crystal, case, theory, remark, vertical transition level for charge +1 to 0 above the VBM of 4H-SiC [eV], Franck-Condon relaxation energy in charge state 0 after the vertical transition from +1 [eV], "mass-weighted atomic displacement on charge capture or emission, ΔQ (+1/0) [amu^½ Å]"
O vacancy near the interface of nitrided SiO2 on 4H-SiC(11-20), "d = 2.0 Å from interface 1 into a-SiO2, local coordination 2 × Si", hybrid DFT (HSE06), one site in one model; one charge is only metastable; this method missed its lab check; includes rebonding, 3.50, 4.34, 12.8